DFT results

IrRhPt10 (space group I4/mmm, tetragonal), at a pressure of 4.5 GPa
functional: HSEsol
density of states within about 0.4 eV of the Fermi energy: 1.068 states/eV per atom

Ga3Al3P2Sb4 (space group P3m1, trigonal), with the lattice vectors of Ga3Al3P2As4
functional: DFT (LDA)
density of states within about 0.4 eV of the Fermi energy: 0.075 states/eV per atom

In3N2P (space group P3m1, trigonal), uniaxial ε_[11-20] = +3%, ε_⊥ = 0
functional: DFT-r2SCAN
density of states within about 0.4 eV of the Fermi energy: 0.065 states/eV per atom
strain energy: 7.787 meV atom⁻¹
uniaxial stress (+ tensile, − compressive): 4.425 GPa

AlB2-type NbB2 (space group P6/mmm, hexagonal)
functional: DFT-HSE06
density of states within about 0.4 eV of the Fermi energy: 0.296 states/eV per atom

LaCuAl (space group Imm2, orthorhombic)
functional: DFT-r2SCAN
density of states within about 0.4 eV of the Fermi energy: 0.626 states/eV per atom
free-carrier plasma energy averaged over all directions: 2.702 eV
mean ρ_0 × λ over crystal directions: 24.09 10⁻¹⁶ Ω m²

MgScPdZn (space group Imm2)
functional: HISS
density of states within about 0.4 eV of the Fermi energy: 0.438 states/eV per atom

BaZn (space group Cmcm)
functional: BEEF-vdW
density of states within about 0.4 eV of the Fermi energy: 1.048 states/eV per atom
energy per atom referenced to the CsCl-type structure: 37.66 meV atom⁻¹

GeTe2 (space group P21/c), at 1.5 GPa
functional: r2SCAN+D3(BJ)
density of states within about 0.4 eV of the Fermi energy: 0.189 states/eV per atom

Pd6Cu2AgZn3 (space group P-1, triclinic)
functional: DFT (LDA)
density of states within about 0.4 eV of the Fermi energy: 0.453 states/eV per atom

Zr4AgGa (space group I422)
functional: WC
density of states within about 0.4 eV of the Fermi energy: 1.200 states/eV per atom

CaCuZn2Sn (space group Fmm2, orthorhombic)
functional: DFT-r2SCAN
remark: doubtful: it relaxed to a cell whose proportions differ from the given one's by over 8%
density of states within about 0.4 eV of the Fermi energy: 0.373 states/eV per atom
largest normal-mode wavenumber at the simulation cell's Brillouin-zone center: 215.6 cm⁻¹

La2Ru2SiGe (space group Imma, orthorhombic)
functional: DFT-HSE06
density of states within about 0.4 eV of the Fermi energy: 0.563 states/eV per atom
arithmetic mean of the Voigt and Reuss shear moduli: 44.02 GPa
E_Hill: 109.2 GPa
largest normal-mode wavenumber at the simulation cell's Brillouin-zone center: 356.2 cm⁻¹
mixing enthalpy with respect to P4/nmm LaRuGe and P4/nmm LaRuSi: -0.336 meV atom⁻¹
Poisson's ratio (Voigt–Reuss–Hill average): 0.240

Ga4PN3 (space group Pm-3m, cubic)
functional: DFT-HSE06
density of states within about 0.4 eV of the Fermi energy: 0.220 states/eV per atom
largest normal-mode wavenumber at the simulation cell's Brillouin-zone center: 496.4 cm⁻¹

FeCo3B2 (space group Fmm2, orthorhombic)
functional: DFT-PBEsol
density of states within about 0.4 eV of the Fermi energy: 0.965 states/eV per atom
spin polarization near the Fermi level: -44.82 %
largest normal-mode wavenumber at the simulation cell's Brillouin-zone center: 555.3 cm⁻¹
largest local magnetic moment (spin contribution): 1.912 μ_B

Ag3SbO4 (space group R3c)
functional: DFT (LDA)
remark: doubtful
density of states within about 0.4 eV of the Fermi energy: 0.377 states/eV per atom

Sc4HfTiIn6 (space group I4/mmm, tetragonal)
functional: LDA+SOC
density of states within about 0.4 eV of the Fermi energy: 0.924 states/eV per atom
largest local magnetic moment (spin contribution): 0.018 μ_B